Computed values

| Formula | Space group | System | Theory | Remark | Surface energy per unit area [J/m^2] | experiment |
|---|---|---|---|---|---|---|
| ScTaO4 | I-4m2 | (100) surface, 5.9 Å film | DFT-PBEsol | - | 1.1 | - |
| CdSnPSb(11-20) surface | R3m | 8.7 Å film | PET-OMat-S+D3(BJ) (machine-learned potential) | - | 0.6 | - |
| ZrSiC2(11-20) surface | R3m | 6.6 Å film | DFT (LDA) | doubtful: it includes the strain energy of another functional's geometry | 1.7 | - |
| NiSi2 (nickel disilicide) | Fm-3m | (111) face, 6.2 Å film | DFT-PBE | doubtful: it includes the strain energy of another functional's geometry | 1.1 | - |
| SnSiO4(010) surface | Cmmm | 9.7 Å film | DFT-PBE | doubtful: it includes the strain energy of another functional's geometry | 1.2 | - |
| Ta2Se(100) surface | P4/nmm | 8.4 Å film | DFT-PBE | - | 1.8 | - |
| AgAl3 | C2/m | (010) surface, 7.4 Å film | PW91 | doubtful: it includes the strain energy of another functional's geometry | 0.8 | - |
| MgPb(001) surface | Pmma | 10.7 Å film | DFT (LDA) | doubtful: it includes the strain energy of another functional's geometry | 0.5 | - |
| RuNiGe2 | P21 | (001) surface, 4.7 Å film | DFT-PBE | doubtful: it includes the strain energy of another functional's geometry | 1.1 | - |
| rock-salt hafnium carbide(001) surface | - | 13.9 Å film | DFT-PBE | - | 1.7 | HfC (phase not stated): mean surface energy = 1.825 J/m² (1773 K, multiphase equilibrium) |
| ZnWO4 | P2/c | (001) surface, 10.0 Å film | SevenNet-0 (machine-learned potential) | - | 0.9 | - |
| HfMoO5(100) surface | Pmn21 | 5.7 Å film | PET-MAD-S 1.6 (machine-learned potential) | - | 0.4 | - |